Computed values

We ran r2SCAN on FeNi$_{2}$Zn in Fm-3m, no. 225 and found that its largest atomic moment is 3.16 μB, its magnetisation is 1.08 T, its size of the spin polarisation at Fermi level is 68 % and its lead of parallel spins over the best other order is 13 meV per magnetic atom. When ScMnInBi$_{3}$ in P4/nmm, no. 129 is calculated with r2SCAN+rVV10, the largest atomic moment is 4.05 μB, the magnetisation is 0.00 T, the size of the spin polarisation at Fermi level is 0.00 % and the lead of parallel spins over the best other order is -126 meV per magnetic atom. We ran r2SCAN+U on Ni2MnO2(BO3) in P21/m and found that its formation energy is -1.85 eV per atom. When K$_{3}$SnOF$_{5}$ in P2$_{1}$, no. 4 is calculated with r2SCAN, the shear modulus is 15 GPa and the Young's modulus is 39 GPa. We ran r2SCAN on Ga$_{2}$AlB$_{3}$ in Immm, no. 71 and found that its magnetic moment is 0.00 μB per atom. We ran r2SCAN+U on Ga$_{2}$CrO$_{5}$ in P2/m, no. 10 and found that its density is 5.46 g/cm³, its energy above competing phases is 37 meV/atom and its states at Fermi level is 0.05 per eV per atom. When SnP$_{2}$S$_{7}$ in C2/c, no. 15 is calculated with r2SCAN+rVV10, the calculated band gap is 1.65 eV. We ran r2SCAN on Gd$_{3}$Ni$_{2}$Pb in Pmmn, no. 59 (remark: the magnetic order is undecided) and found that its magnetic moment is 0.00 μB per atom. When MnFe$_{5}$B$_{3}$ in P-1, no. 2 is calculated with r2SCAN, the formation energy is -0.24 eV per atom. When ZnSnBi$_{2}$ in I-42d, no. 122 is calculated with r2SCAN+rVV10, the formation energy is 0.08 eV per atom. We ran PBEsol on PrH$_{3}$ in C2/m, no. 12 (remark: 4f moments left out) and found that its magnetic moment is 0.00 μB per atom. We ran r2SCAN+rVV10 on BaY2Mo4O16 in C2/c and found that its density is 5.11 g/cm³ and its cohesive energy is 6.28 eV/atom.